Calculated properties

## Pd₃TeSe₅ (#156), cell parameters taken from Pt₃TeSe₅
HSE06+D3(BJ) results
calculated band gap: 0.0 eV

## Zr₂AgAl (#47)
MS-B86bl results
formation energy: -0.3 eV/atom